Computed values

[DFT-r2SCAN] CsAu2F3 [Immm]: volume = 21.0 Å^3/atom
[DFT-PBEsol] ZrIrRhIn [I-4m2]: volume = 16.7 Å^3/atom
[PET-MAD-S 1.6 (machine-learned potential)] ScZrIn6 [P4/mmm, no. 123]: volume = 22.4 Å^3/atom
[r²SCAN+rVV10+SOC] CsGeBr3 [Pnma, no. 62]: volume = 33.3 Å^3/atom